Simulation summary

OH-terminated amorphous SiO2 (4.1 OH nm⁻²), band of the O-H stretch of OH bonded to Si (one mode per cell) at the reacting site after the step O-H* + (O)2HfCl2* → (O)3HfCl* + HCl (earlier: HfCl4 binds at O-H and loses Cl as HCl, then the grafted group loses Cl as HCl to another O-H), slab model with a cell area of 1.5 nm²; r²SCAN+rVV10 (remark: not checked against measurements; one small patch, and a learned potential made the glass; the product may have lower forms); infrared intensity (per cell, field normal to the surface): 45 km/mol
H-terminated Si(100)-(2×1) (one H per dimer atom), band of the scissor of CH2 bonded to C and N (mixed with the antisymmetric deformation of CH3 bonded to C; antisymmetric deformation of CH3 bonded to N; 2 modes per cell) at the reacting site after the step Si-H* + Hf(NEtMe)4 → Si-Hf(NEtMe)3* + HNEtMe, slab model with a cell area of 1.2 nm²; PBEsol (remark: not checked against measurements; the product may have lower forms); infrared intensity (per cell, field normal to the surface): 1.9 km/mol
bare (0001) facet of β-phase Si3N4, band of the C-H stretch of CH3 bonded to C (the 3rd highest in wavenumber of 3 such; one mode per cell) at the reacting site after the step Hf(NEtMe)4 → Hf(NEtMe)3* + NEtMe*, slab model with a cell area of 1.5 nm²; PBEsol (remark: not checked against measurements; the product may have lower forms; rough, from few k-points); infrared intensity (per cell, summed over both in-plane directions): 54 km/mol